Computed values

Task: estimate the AM05 result for the (11-20) facet of Y3C2 [R-3m] (t_film = 3.6 Å).
Answer: density of states within about 0.2 eV of the Fermi energy 0.550 states/eV per atom